Calculated properties

HISS gives O interstitial near the amorphous Al₂O₃/amorphous SiO₂ interface (host a-Al₂O₃, depth from interface 2: 5.5 Å, bonded neighbors: 1 O at q = +2, 2 Al at q = -2) (remark: one site in one model; a metastable level in HSE06; the defect moves or rebonds away from this site; not converged with the cell's size; its depth differs with its charge; the same calculation in HSE06 missed its lab check) an E_t − E_v (-1/-2), a-Al₂O₃ of 2.49 eV.

HSE06 gives a near-interface oxygen vacancy in the a-Al₂O₃/ZnO(112̄0) stack (interface 2, 2.4 Å into ZnO, 4×Zn coordination) (remark: one site in one model; a metastable level; not converged with the cell's size; this method missed its lab check) an E_t − E_v (+1/0), a-Al₂O₃ of 2.37 eV and a thermodynamic transition level (+1/0), energy below the conduction band minimum of amorphous Al₂O₃ of 3.06 eV.

HSE06 predicts that V_Ga near the Al₂O₃/In₀.₅Ga₀.₅As(001) interface with As termination (2.4 Å deep in In₀.₅Ga₀.₅As, measured from interface 1 (upper As-terminated (001) face of In₀.₅Ga₀.₅As against Al₂O₃), 4 As neighbours) (remark: one site in one model; one charge is only metastable; includes a wider rearrangement of the stack; the carrier is trapped on other atoms nearby; not converged with the cell's size; this method missed its lab check) has an E_t − E_v (-2/-3), a-Al₂O₃ of 4.66 eV and a thermodynamic transition level (-2/-3), energy below the conduction band minimum of amorphous Al₂O₃ of 0.78 eV.

HSE06 predicts that C interstitial near the amorphous Al₂O₃/amorphous InGaZn₄O₇ interface (0.1 Å into the amorphous Al2O3 from interface 2, bonded to 2 O + 1 Zn at charge +3, bonded to 1 Ga + 1 O + 1 Zn at charge 0) (remark: one site in one model; one charge is only metastable; includes a wider rearrangement of the stack; the defect moves or rebonds away from this site; this method missed its lab check) has an E_t − E_v (+2/0), a-Al₂O₃ of 3.90 eV and a thermodynamic transition level (+2/0), energy below the conduction band minimum of amorphous Al₂O₃ of 1.53 eV.